{"formula": "surface reaction AlH(CH3)2Cl* + Cu* → Al(CH3)2Cl* + CuH* on θ-CuAl2(101) with a mixed Al/Cu surface termination", "xc": "optB88-vdW//rev-vdW-DF2", "remark": "the same calculation in rev-vdW-DF2 missed its lab check; a bond is so stretched that an adsorbate may be little more than its pieces; the saddle has no imaginary mode on a rigid slab", "energy barrier measured from the isolated adsorbed reactants [eV]": 0.32}